We ran RPBE//r2SCAN+rVV10 on the ligand transfer F* + AlCl3 → Cl* + AlFCl2, which hands Cl to a top Zr atom (originally bonded to 5 F and 3 O) on fluorinated (-111)-oriented slab of monoclinic ZrO2 with 18.0 × 10¹⁴ fluorine atoms per cm² (1.33 nm² cell) (remark: r2SCAN+rVV10 missed its lab check on barriers; a higher saddle may lie on the way; the starting site has a lower form; the surface is metastable, as it has a lower form) and found that its E(TS) − E(adsorbed state) is 0.97 eV, its transition-state energy vs. reactants at infinite separation is 1.18 eV, its barrier for the reverse step, starting from the adsorbed products is 0.05 eV and its highest overall barrier between any state and a later state, with the desorption step counted is 1.18 eV.
We ran DFT-r2SCAN on a freestanding 0.78-nm-thick (110)-oriented thin film of trimolybdenum silicide (Pm-3n, cubic) (9 atomic layers, both faces Si-terminated, 300 K, current along [001], by projection on atomic spheres) and found that its ballistic conductance projected onto layer 1 from the top (Si), normalised to the total is 2.4 %, its ballistic conductance projected onto layer 2 from the top (Mo), normalised to the total is 18.6 %, its ballistic conductance projected onto layer 3 from the top (Mo), normalised to the total is 16.7 %, its ballistic conductance projected onto layer 4 from the top (Mo), normalised to the total is 11.7 % and its ballistic conductance projected onto layer 5 from the top (Si), normalised to the total is 1.1 %.
We ran RPBE//rev-vdW-DF2 on *CH2CHCH + *O → *CH2CHC + *OH on Ru(0001) and found that its barrier height from the separately adsorbed reactants is 1.40 eV.
We ran optB88-vdW//rev-vdW-DF2 on Ir(CH3CH(CH2)CH3)(CO)3 on Al/Ir-terminated IrAl(110) (remark: the same calculation in rev-vdW-DF2 missed its lab check) and found that its reaction energy to form it from solid iridium and gaseous CH4, H2O and H2 is 5.63 eV.
When P63mc 4H-SiC with 2.08% Al occupancy of the Si sublattice (1.0×10²¹ cm⁻³) (periodic array of neutral dopants, site beside 4 C (hexagonal), at the undoped r2SCAN lattice, site symmetry 3m, no spin-orbit coupling) is calculated with TASK on r2SCAN geometries (remark: the same calculation in HSE06 missed its lab check; another form is close in energy, and other methods may prefer it), the rigid-band c-axis hole optical mass of the dopant-free host at the same carrier concentration is 0.942 m_0 and the m_opt,⊥c of the pristine host under rigid-band hole doping to the same carrier concentration is 1.07 m_0.
When CH2C(CH2)NC(a) → CH2CCH2(a) + CN(a), NiSi(111), Ni/Si termination is calculated with harmonic transition-state theory on r2SCAN+rVV10//rev-vdW-DF2 (remark: the same calculation in rev-vdW-DF2 missed its lab check on barriers), the log10 of the forward rate constant in s⁻¹ at 200 °C is 4.7, the log10 of the forward rate constant in s⁻¹ at 300 °C is 6.3, the log10 of the forward rate constant in s⁻¹ at 400 °C is 7.5 and the base-10 logarithm of the per-site reverse rate constant in s⁻¹ at 300 °C and unit coverages is 1.7.
We ran r2SCAN on HSE06 geometries on Mn on Si's site in 4H-SiC (P63mc) (4H polytype, charge -2, spin 5/2, on the hexagonal site of Si, about C3v symmetry, nucleus: C with 4 Si at 1.86 to 1.90 Å, 4.78 Å from the atom with the most spin, mean of 9 alike) and found that its Voronoi spin population of the atom is 0.011 electrons.
When the gas-phase reaction GeCl(OiPr)3 → GeCl(OiPr)2 + OiPr is calculated with CCSD(T)//PBE0-D3(BJ) (remark: not checked against measurements), the bond strength as the dissociation enthalpy at T = 298 K is 398.3 kJ mol⁻¹.
We ran r2SCAN+rVV10 on Ti-doped wurtzite Al0.75Sc0.25N with Ti on 12.5% of cation sites and charge-compensating vacancies on 4.17% of cation sites (stress-free, one quasi-random Al28Sc12Ti6N48 cell) and found that its average QTAIM atomic charge of Al is 2.50 e, its average QTAIM atomic charge of Ti is 2.05 e, its average QTAIM atomic charge of Sc is 1.89 e and its average QTAIM atomic charge of N is -2.19 e.
When the reaction MoO2Cl2 → MoO2Cl* + Cl* at a full inhibitor layer of hexafluoroacetylacetone (enol) (bound by Hhfac → C5HO2F6* + ½ H2; 2.6 per nm²) on pristine Mo(110) (1.54 nm² cell) is calculated with r2SCAN+rVV10 (remark: not checked against measurements; the top may be a constrained point on the way into the layer), the E_TS − E(separated reactants) is 1.30 eV.
We ran LAK on r2SCAN geometries on an In atom (bonded to 5 O; 3.74 Å from the defect) at an O vacancy holding one H (charge -1; as H on metal; the missing O was bonded to 1 Ga and 3 Zn; nearest metals Zn at 1.7 Å, Zn at 1.8 Å, Zn at 2.3 Å, Ga at 2.8 Å and In at 3.5 Å) in amorphous oxide with a metal composition of In:Ga:Zn = 1:2:1 (remark: such values missed their lab check, which had only other elements; a learned potential made the glass; metals trap two of the electrons, and in HSE06 such forms are almost never as stable as charge +1) and found that its quadrupole coupling constant C_Q of ¹¹⁵In is -150 MHz.
When the gas-phase reaction Ga(OH)2 → Ga(OH) + OH is calculated with ωB97M(2)//PBE0-D3(BJ) (remark: not checked against measurements), the bond strength as the dissociation enthalpy at T = 298 K is 213.0 kJ mol⁻¹.
We ran ωB97X-D3(BJ) on gaseous ZnCl2 (name: zinc dichloride) and found that its energy of zero-point vibrations is 0.068 eV.
We ran PBE0-D3(BJ) on r2SCAN+rVV10 geometries on the reaction Si-CH3 + HF → Si-F + CH4 of one molecule with one Si-CH3 bond in organosilica glass (SiCOH) with Si:CH3 = 3:2 (model composition Si27C18O45H54) (at one 1.84 Å bond picked for a low product, with the attacked Si bonded to 3 O and 1 C, and the leaving C to 3 H and 1 Si at angles of 107°, 112° and 113° to the bond) (remark: barely checked against measurements; the glass is a bond-switching model; probably about 0.2 eV too low, to judge by coupled cluster on molecules) and found that its relative TS energy ΔE_TS (w.r.t. the gas-phase reactant and guest-free glass) is 1.57 eV and its barrier height from the molecule's lowest-energy configuration adjacent to the bond is 1.75 eV.
We ran ωB97M-V//r2SCAN+rVV10 on the reaction NH2* + MeSO3H → O3SMe* + NH3 (MeSO3H = methanesulfonic acid) on amorphous Si3N4 with 4.3 NH2 and 4.3 NH per nm² (1.16 nm² cell) (remark: not checked against measurements; its edge-sharing tetrahedra may be unusually reactive; one patch of a glass that a learned potential made; the slab has a lower form) and found that its reaction energy from the separated reactants to the adsorbed products is -1.41 eV, its overall reaction energy, separated reactants to separated products is -1.06 eV and its by-product desorption energy is 0.35 eV.
When an isolated system of one neutral sodium atom and one neutral iodine atom (lowest electronic state found, spin-unrestricted) is calculated with scalar-relativistic r2SCAN, the S² expectation value at an internuclear distance of 1.1 Å is 0.00, the S² expectation value at an internuclear distance of 1.2 Å is 0.00, the S² expectation value at an internuclear distance of 1.3 Å is 0.00, the S² expectation value at an internuclear distance of 1.4 Å is 0.00, the S² expectation value at an internuclear distance of 1.5 Å is 0.00 and the S² expectation value at an internuclear distance of 1.6 Å is 0.00.